Calculated properties

[r2SCAN+U] chalcocyanite (copper(II) sulfate): bulk modulus = 74 GPa
[DFT (r2SCAN)] SrTiC [P4/nmm] (remark: the magnetic order is undecided): largest atomic magnetic moment = 0.07 μ_B, magnetization = 0.03 T, spin polarization ratio at the Fermi energy (absolute value) = 2 %
[r2SCAN+rVV10] FeRu2S6 [Pca21], no spin: volume per atom = 14.3 Å³ per atom
[DFT (r2SCAN)] In2WN2 [P63/mmc]: volume per atom = 15.6 Å³ per atom
[r2SCAN+U+rVV10] CuAl₂O₄ (copper aluminate) [C2/m]: crystallographic density Dx = 3.96 g/cm³, energy relative to the most stable decomposition products = 101 meV atom⁻¹; vs experimental value: CuAl2O4 (spinel, Fd-3m): density = 4.55 g/cm³ (X-ray density)
[a learned potential, quasi-harmonic to first order, on a structure that the potential relaxed and DFT didn't] ordered Ta₀.₂₅Nb₀.₇₅N [P6̄m2]: αc (300 K, MLIP) = 3.7 10⁻⁶/K
[r2SCAN+U] Fe₂TiO₅ (ferric titanate) [C2/c]: net magnetization = 0.00 μB/atom
[r2SCAN+rVV10] PdOsS₃ [P1̄]: volume per atom = 16.1 Å³ per atom